1. clean, distorted cubic TaN(100) surface, N atom (bonded to 2 C and Si, and to Ta of the surface; one of 2 alike) of intact adsorbed SiH(NMe2)3, coverage 0.65 per nm²: r2SCAN ΔSCF on r2SCAN+rVV10 geometries (remark: its lab check passed, but had no case like this; the thin slab distorts; the surface is metastable, as it has a lower form; the slab is probably too thin, so it may be 0.4 eV off) initial-state contribution to the N 1s core-level shift relative to the substrate peak -0.21 eV